First-principles data

Calculations on MnFePt3Ni3 (Pmm2) with vdW-DF yield a magnetic moment per atom of 1.22 Bohr magnetons per atom.
With PBE, we obtain for MoN2Zr (R-3m) (shear strain of +5.4% between the [11-20] and [0001] directions) a mean nearest-neighbor separation of 2.177 Å, a shortest center-to-vertex distance in the N coordination polyhedron of 2.171 Å and a distance from nitrogen to the furthest atom in its first coordination sphere of 2.281 Å.